Computed values

r²SCAN+rVV10 run on C10H14B2Cl4N2O4Pt (space group P-1) finished: single-crystal elastic constant C11 = 24.9 GPa, single-crystal elastic constant C12 = 12.7 GPa, single-crystal elastic constant C13 = 23.5 GPa, single-crystal elastic constant C22 = 18.7 GPa, single-crystal elastic constant C23 = 15.8 GPa, single-crystal elastic constant C33 = 32.8 GPa
r²SCAN shifted to the HSE06 gap run on H6LaPd2Rb (space group C2/c, No. 15) finished: computed energy difference ΔE (absorption onset minus band gap) = 0.03 eV, direct absorption edge (α = 10 μm⁻¹) = 1.71 eV, α_direct at λ = 589 nm = 24 per μm, limiting efficiency of a 0.5-micrometre-thick solar cell based on the direct absorption spectrum = 31.0 %
r2SCAN run on C5CrTi4 (space group R-3m, No. 166) finished: NN Cr–C separation = 2.09 Å, NN Ti–C separation = 2.15 Å
r2SCAN run on CaPtSn (space group Pnma) finished: interband part of Im ε(ω) at a photon energy of 3 eV = 12, interband part of Im ε(ω) at a photon energy of 5 eV = 6.3